When the (110) surface plane of MoPt2Cu intermetallic (P4/mmm, #123) (5.8 Å slab) is calculated with HISS (remark: doubtful), the work function is 4.96 eV.

We ran r2SCAN on the (110) surface plane of WIr2Ga intermetallic (P4/mmm, #123) (6.0 Å slab) and found that its work function is 4.89 eV.

We ran LDA on the (11-20) surface plane of potassium iridium fluoride (KIrF6) (R-3m, #166) (7.6 Å slab) and found that its work function is 7.02 eV.

We ran MACE-MPA-0 (machine-learned potential) on Mn2Ga3 intermetallic (P4/m, #83) and found that its lowest optical phonon at the zone centre (negative if imaginary) is 97.33 cm⁻¹.